According to r2SCAN meta-GGA, WRh in Pmma has a mass density of 16.29 g/cc, an energy relative to competing phases of 55 meV per atom, a cohesive energy Ec of 6.85 eV per atom and a D(EF) of 0.69 per eV per atom.
According to r2SCAN+rVV10, HgZn2In4Se9 in P3m1 has a mass density of 5.96 g/cc, an energy relative to competing phases of 74 meV per atom, a cohesive energy Ec of 3.04 eV per atom and a D(EF) of 0.03 per eV per atom.
Measurements on VO (cubic, defect NaCl type, Fm-3m) find a density of 5.76 g/cm³. According to r2SCAN+U, VO in P-6m2 has a mass density of 5.66 g/cc and an energy relative to competing phases of 363 meV per atom.
According to r2SCAN+rVV10, BiInWSe5 in P-1 has a mass density of 7.45 g/cc, an energy relative to competing phases of 40 meV per atom and a cohesive energy Ec of 3.93 eV per atom.